According to LAK on r²SCAN geometries, a Ga atom (bonded to 4 O; 2.93 Å from the defect) at an O vacancy (charge +2; the missing O was bonded to 1 In and 2 Ga; nearest metals Ga at 1.8 Å, In at 1.9 Å, Ga at 2.9 Å, Ga at 3.2 Å and In at 3.7 Å) in amorphous In-Ga oxide (In:Ga = 1:1) (remark: such values missed their lab check; a learned potential made the glass) has a quadrupole interaction constant C_Q of the ⁷¹Ga nucleus of -13.4 MHz. According to r²SCAN-D4/SMD//B3LYP-D4, the Ga-O bond-breaking step in the aqueous HF etching of In, Ga, Zn or Sn oxide (e.g. IGZO or ITO, modeled by the Ga(OH)₂(H₂O)-OZn(OH)(H₂O)₂ cluster) (explicit solvation by 3 further H2O, 1 mol dm⁻³ etchant, mechanism in which the metal first coordinates the new ligand) (remark: this method missed its lab check; includes the metal's uptake of water; the metal may hold too few waters; forms with a further bridge, which can be much lower, were left out) has a G_rel of the reactant complex (RC) at 25 °C, with the infinitely separated reactants set to zero of -43.8 kJ/mol, a first transition-state free energy referenced to the reactants at infinite separation (gallium–fluorine bond formation, 25 °C) of -17.2 kJ/mol, a G(intermediate) − G(separated reactants) at 25 °C (bond intact, new non-aqua ligand on the metal) of -38.8 kJ/mol and a relative free energy of TS2 at 25 °C (Ga-O cleavage, separated reactants taken as zero) of -6.6 kJ/mol. According to PBEsol on r²SCAN geometries, Au migration by the vacancy mechanism in ScAl (Pm-3m) (on Al's site, paired with a vacancy of Al) (remark: not checked against measurements) has a solute–vacancy binding enthalpy at 0 K (positive when the pair is bound) of 0.20 eV. At the r²SCAN+rVV10 level, B1 MgO with 4 substitutional Be on the Mg sublattice per 16-formula-unit supercell (single special quasi-random cell, (111) film coherent with VN, P1, pseudocubic axes a ≤ b ≤ c) (remark: this method missed its lab check; for one orientation of the dopants; the film keeps a shear from its dopants' order; r2SCAN+rVV10 missed a lab check of how strain shifts anatase's soft mode) shows an a-axis soft-mode frequency of 487 cm^-1 and a relative weight of the soft mode in the phonon part of the permittivity (E ∥ c) of 0.10. According to r²SCAN+rVV10, a single Al adatom on Mg(0001) has a nearest-neighbour distance to Mg at the preferred adsorption site of 2.90 angstrom, a h_ad at the global-minimum site (zero at the clean surface's outermost atom) of 2.13 angstrom and an adatom local spin magnetic moment, magnitude, by Hirshfeld analysis at the energetically most favourable site of 0.00 μ_B. According to optB88-vdW//rev-vdW-DF2, MeC(NMe)(NHMe)* → MeC(NMe)2* + H* on Al/Ru-terminated RuAl(110) (HMe-amd: N,N'-dimethylacetamidine, Me-amd: N,N'-dimethylacetamidinate) (remark: the same calculation in rev-vdW-DF2 missed its lab check) has an E_TS − E_IS, with the adsorbed reactant as initial state of 0.88 eV and an apparent activation energy relative to the gas-phase reactant of -1.15 eV. At the r²SCAN+rVV10 level, GaMe3 adsorbed on GaAs(100)-(2×2), ending in As-S pairs (molecular adsorption, coverage 0.78 nm⁻²) (remark: at best metastable, as a reacted form is lower in r2SCAN+rVV10) shows a length of the shortest adsorbate-to-surface Ga-S bond of 2.69 angstrom and a largest adsorption-induced change in Ga-C bond length of 0.023 angstrom. According to LAK with a full core hole on r²SCAN geometries, an O atom (neighbours In at 2.07 Å (which has 5 O), In at 2.08 Å (5 O), In at 2.11 Å (6 O)) in In-Ga-O in the amorphous phase (In:Ga at. ratio 2:1) (pristine, quenched model 6, 1 eV broadening, energies calibrated against the measured ZnO peak) (remark: such values missed their lab check; a learned potential made the glass) has a X-ray absorption peak energy E_p (O K edge, 5th of 5 peaks) of 547.0 eV. According to HSE06-D3(BJ) on r²SCAN+rVV10 geometries, a parallel bilayer of GaSe in AbbA AbbA stacking (under a vertical pressure of 8 GPa, sites lettered from the bottom, anions in capitals) (remark: not checked against measurements; sensitive to the layer spacing, which this method didn't relax) has an enthalpy (energy) relative to the AbbA BccB stacking of 500.84 meV per unit cell. According to r²SCAN+rVV10, a bilayer of GaSe-type GaInS2 (S-Ga-In-S from the bottom) on SnS2 with its upper layer shifted 7/12 of the cell's long diagonal from AbC CbbC stacking (bottom-to-top lettering, capital letters mark anions, one common strained lattice for all layers, AbC AccA registry at 1/3) (remark: not checked against measurements) has an energy relative to AbC AccA stacking of 11.60 meV per unit cell, a vertical distance between the nearest atomic planes of adjacent layers of 3.174 angstrom and an electrostatic potential offset between vacuum plateaus (top minus bottom) of -423.4 mV. At the ωB97M-V/C-PCM//B3LYP-D4 level, Al–Sb bond cleavage in AlCl₂(H₂O)-SbH₂ (a cluster model of AlSb) by OH⁻ in aqueous solution (microsolvated by 3 additional H2O, c(etchant) = 1 mol/L, bond hydrolysis) (remark: this method missed its lab check; includes the metal's uptake of water; the metal may hold too few waters) shows a G_rel of the reactant complex (RC) at 25 °C, with the infinitely separated reactants set to zero of -97.0 kJ/mol, a G_rel(TS1), separated-reactant reference, Al–Sb cleavage, 25 °C of -88.3 kJ/mol, a Gibbs energy of the intermediate with respect to the separated reactants at 25 °C, broken-bond species with no new non-water group on the metal of -106.5 kJ/mol, a G_rel of the 2nd TS (H transfer, 25 °C, reference: reactants at infinite separation) of -99.7 kJ/mol and a product-complex free energy at 25 °C, referenced to the free reactants of -165.0 kJ/mol. According to DFT (LDA), tetragonal P42/nmc Hf₀.₅Zr₀.₅O₂ co-doped with Al on 3.12% of cation sites and H on 1.56% of anion sites (zero pressure, one Zr₁₆Hf₁₅AlO₆₃H SQS) (remark: not checked against measurements; the cell is held, and may deform if free) has an average high-frequency dielectric constant ε_∞ of 5.39. At the hybrid DFT (HSE06) level, Tc substituting for Ga in indium gallium zinc oxide (InGaZnO₄) (P2/m) (Ga and Zn ordered in rows, charge +1, spin 3/2, about Cs symmetry, nucleus: O with 1 Tc at 1.89 Å and 2 Zn at 2.02 Å, 1.89 Å from the atom with the most spin) shows a ¹⁷O HFC principal value A_ii (lowest in magnitude) of -6.75 MHz, a ¹⁷O HFC principal value A_ii (second largest in magnitude) of 8.96 MHz, a ¹⁷O A-tensor eigenvalue of largest magnitude of -10.4 MHz and an A_iso^core(¹⁷O) of 4.89 MHz. At the DFT (r2SCAN) level, tetragonal (P42/nmc) HfO2 with Y on 3.12% of the cation sites and P on 3.12% of the cation sites (stress-free, one quasi-random Hf30YPO64 cell) (remark: not checked against measurements; the tetragonal cell has distorted in this method) shows a calculated bandgap (counting any defect levels) of 5.00 eV. At the DFT (r2SCAN) level, oxygen interstitial close to the amorphous HfO₂/amorphous Al₂O₃ interface (0.1 Å into the amorphous Al₂O₃ layer from interface #2, charge-0 geometry bonded to 1 Al + 2 Hf + 1 O, charge--2 geometry bonded to 1 Al + 2 Hf) (remark: one site in one model; a metastable level in HSE06; not converged with the cell's size; the same calculation in HSE06 missed its lab check) shows a thermodynamic charge-state transition energy (0/-1) measured from the valence band top of amorphous HfO₂ of 0.98 eV and a thermodynamic charge-state transition energy (-1/-2) measured from the valence band top of amorphous HfO₂ of 0.82 eV. At the HSE06 on r²SCAN geometries level, an O atom (bonded to 2 In and 1 Zn at 1.95 to 2.09 Å) in amorphous In-Zn oxide (In:Zn = 1:1) (defect-free, quenched sample 7) (remark: such values missed their lab check; a learned potential made the glass) shows a C_Q(¹⁷O) of 4.50 MHz.